* Au2 Ga1 Ti1 [P4/mmm]: r²SCAN lattice constant a 3.056 Å, lattice constant c 7.242 Å, density 12.56 g/cm³, mean distance to the nearest neighbour 2.817 Å, mean distance from Au to its 12 nearest neighbours 2.898 Å
* Au1 Ni1 Pt3 Sc1 [R3m]: MACE-MPA-0 (machine-learned potential) elastic Debye temperature 264.3 K
* O1 Si1 Y1 (11-20) [R-3m], 9.4 Å thick film: rev-vdW-DF2 (remark: doubtful: it includes the strain energy of another functional's geometry) surface energy 1.53 J/m²
* niobium monosulfide [P3m1], Bi atom occupying a Nb lattice site, sublattice concentration 1/18: HISS density of states within about 0.4 eV of the Fermi level 0.502 states/eV per atom
* Ge2 Ta3 (100) [P4/mbm], 10.2 Å thick film: HSE (remark: doubtful: it includes the strain energy of another functional's geometry) surface energy 2.20 J/m²
* Al12 W1 [Im-3], Si atom occupying a W lattice site, sublattice concentration 1/4: GGA-PBEsol substitution energy 2.08 eV
* Ag2 Be1 S1 Sn1 Te3 [P1]: GGA-PBEsol volume 26.9 Å³ per atom
* Ge6 Ir7 Sc4 [Im-3m], Ti atom occupying a Sc lattice site, sublattice concentration 1/8: rev-vdW-DF2 (remark: doubtful: it includes the strain energy of another functional's geometry) substitution energy 1.23 eV
* Co4 Fe4 Ni1 Pt1 [Amm2]: HSE density of states within about 0.2 eV of the Fermi level 0.322 states/eV per atom, spin polarisation near the Fermi level -39.24 %, largest spin moment on one atom 3.294 μB
* Co2NiTe6 [P-31m], sheet, 2 layers: r²SCAN+rVV10 mean distance to the nearest neighbour 2.530 Å, height between the outermost atoms 8.306 Å, mean spacing of the layers 5.601 Å
* CaY2GaO [P4/mmm]: mBEEF density of states within about 0.4 eV of the Fermi level 0.429 states/eV per atom
* WPd4 [I4/m], (001) surface, 3.8 Å film: GGA-PBEsol density of states within about 0.2 eV of the Fermi level 1.011 states/eV per atom
* Ba1 Sn1 Zn1 [P6<sub>3</sub>/mmc], Al atom occupying a Zn lattice site, sublattice concentration 1/8: HSE substitution energy 0.28 eV
* Sc4Pd2AgIn [R-3m], neutral H interstitial, 32-atom cell, from the pure elements: r²SCAN+D3(BJ)-ATM+SOC (remark: doubtful: it includes the strain energy of another functional's geometry) defect formation energy -0.26 eV
* Ge1 La2 Mo1 O8 [I-4], neutral O vacancy (next to 1 Ge), 24-atom host supercell, chemical potentials taken from the elemental phases: WC (remark: doubtful: it includes the strain energy of another functional's geometry) defect formation energy 3.65 eV
* Mo1 Rh2 (001) [Pnma], 8.2 Å thick film: HISS work function 4.23 eV